Crystal, Theory, Result
CCHCO adsorbed on the Rh (211) facet, rev-vdW-DF2, adsorbate net charge from Bader charge analysis -0.53 e; adsorption-induced work function change at a coverage of one adsorbate per 1.07 nm² 0.34 eV; highest harmonic vibrational frequency of the adsorbate 3002 1/cm
SiFI adsorbed on Si-terminated tetragonal WSi2(112), rev-vdW-DF2, adsorbate net charge from Bader charge analysis -0.06 e; adsorption-induced work function change at a coverage of one adsorbate per 1.24 nm² 0.25 eV; highest harmonic vibrational frequency of the adsorbate 805 1/cm